r2SCAN gives As2HSi2 (space group Pbam) a formation energy of -0.04 eV/atom.